First-principles data

With r2SCAN+rVV10, we obtain for C5H6MnN8 (space group Fdd2, #43) a Bader partial charge averaged over Mn sites of 1.54 e, a Bader partial charge averaged over C sites of 0.44 e, a Bader partial charge averaged over N sites of -0.53 e and a Bader partial charge averaged over H sites of 0.09 e.
With r2SCAN, we obtain for Ti2Sn (space group I4/mmm, #139) a Bader partial charge averaged over Ti sites of 0.63 e and a Bader partial charge averaged over Sn sites of -1.26 e.
Calculations on Ti4Al5 (space group I4/mmm, #139) with r2SCAN yield a Bader partial charge averaged over Ti sites of 0.68 e and a Bader partial charge averaged over Al sites of -0.54 e.
Calculations on Ni2PtS4 (space group Imma) with r2SCAN yield a Bader partial charge averaged over Ni sites of 0.69 e, a Bader partial charge averaged over Pt sites of 0.52 e and a Bader partial charge averaged over S sites of -0.48 e.
With r2SCAN, we obtain for CaAu2Zn2Ga (space group P-3m1, #164) a Bader partial charge averaged over Ca sites of 1.45 e, a Bader partial charge averaged over Au sites of -1.12 e, a Bader partial charge averaged over Zn sites of 0.25 e and a Bader partial charge averaged over Ga sites of 0.29 e.
Calculations on Hf5Si3N (space group P63/mcm, #193) with r2SCAN yield a Bader partial charge averaged over Hf sites of 1.45 e, a Bader partial charge averaged over Si sites of -1.80 e and a Bader partial charge averaged over N sites of -1.84 e.
With r2SCAN, we obtain for Nb4V2Zn3C3 (space group C2/c, #15) a Bader partial charge averaged over Nb sites of 1.29 e, a Bader partial charge averaged over V sites of 1.19 e, a Bader partial charge averaged over Zn sites of -0.64 e and a Bader partial charge averaged over C sites of -1.87 e.
With r2SCAN+rVV10, we obtain for Sb2SeS2 (space group Pnma, #62) a Bader partial charge averaged over Sb sites of 1.16 e, a Bader partial charge averaged over Se sites of -0.61 e and a Bader partial charge averaged over S sites of -0.86 e.
Calculations on EuScGe2O7 (space group C2, #5) with r2SCAN yield a Bader partial charge averaged over Eu sites of 2.17 e, a Bader partial charge averaged over Sc sites of 2.17 e, a Bader partial charge averaged over Ge sites of 2.49 e and a Bader partial charge averaged over O sites of -1.33 e.
With r2SCAN, we obtain for PrCuPb (space group P63/mmc, #194) a Bader partial charge averaged over Pr sites of 1.51 e, a Bader partial charge averaged over Cu sites of -0.40 e and a Bader partial charge averaged over Pb sites of -1.11 e.
Calculations on La3Y2Co2 (space group C2/m) with r2SCAN yield a Bader partial charge averaged over La sites of 0.66 e, a Bader partial charge averaged over Y sites of 0.90 e and a Bader partial charge averaged over Co sites of -1.89 e.
Calculations on Sc6ZrSe8 (space group Fm-3m, #225) with r2SCAN yield a Bader partial charge averaged over Sc sites of 1.63 e, a Bader partial charge averaged over Zr sites of 1.69 e and a Bader partial charge averaged over Se sites of -1.44 e.